Computed values

Formula	Case	Functional	Remark	Result
amorphous InGaZnO4	O atom (bonded to 3 In; 3.75 Å from the defect) at an O vacancy holding one H (charge +1; as H on metal; the missing O was bonded to 1 In, 2 Ga and 1 Zn; nearest metals Zn at 2.0 Å, Ga at 2.2 Å, In at 2.3 Å, Zn at 3.3 Å and Ga at 3.4 Å)	LAK on r2SCAN geometries	such values missed their lab check; a learned potential made the glass; includes a lasting rearrangement of the glass	¹⁷O quadrupolar coupling constant C_Q 4.50 MHz
amorphous In-Ga-Zn oxide (In:Ga:Zn = 1:2:1)	O atom (neighbours Ga at 1.89 Å (which has 4 O), Ga at 1.93 Å (5 O), Zn at 2.15 Å (4 O), Zn at 2.22 Å (4 O); 2.39 Å from the defect) at interstitial H (charge -1; as H on metal; nearest metals Ga at 1.6 Å, Zn at 2.1 Å, Ga at 2.7 Å, Ga at 3.1 Å and Ga at 3.2 Å)	LAK on r2SCAN geometries	such values missed their lab check; a learned potential made the glass; usually not the lowest form at this charge; includes a lasting rearrangement of the glass	¹⁷O quadrupolar coupling constant C_Q 2.56 MHz; electric-field-gradient (EFG) asymmetry η 0.79